Calculated properties

1. ScOs2Si2 [I4/mmm]: r²SCAN+rVV10 highest nuclear quadrupole resonance frequency of ⁴⁵Sc 4.47 MHz
2. ScNiP [Pnma]: r²SCAN+rVV10 highest nuclear quadrupole resonance frequency of ⁴⁵Sc 1.27 MHz